alpha-Al2O3 (R-3c), Mg on Al's site next to interstitial Cu by r2SCAN (remark: the host may rearrange around Mg_Al–Cu_i(-2); Mg_Al–Cu_i can rearrange into a lower defect; the host may rearrange around Cu_i(-1)) => binding energy (positive if they attract) (Mg_Al(-1) + Cu_i(-1) → Mg_Al–Cu_i(-2)) -0.09 eV
M'-yttrium tantalate (P2/c), (11$\bar{1}$) face, terminated by O over 2 O, from the bulk band edges by r2SCAN => ionization potential 7.51 eV